DFT results

Task: estimate the RPBE//r2SCAN+rVV10 result for the removal of one surface atom as AlH3(g) on Al(110) slab, initially bare, with H surface coverage of 8.9 atoms per square nanometre (0.90 nm² cell) (remark: not checked against measurements; a rebuilt layer, which a real surface needn't reach; an upper bound).
Answer: removal energy of the most easily removed site found, with surface species providing any ligands 0.93 eV